DFT results

- AlGaPSb (Pmm2), -3.6% strain applied along the [010] axis: GGA-PBEsol maximum distance from Sb to its first-shell neighbors 2.608 Å, mean lateral strain ε_lat 0.898 %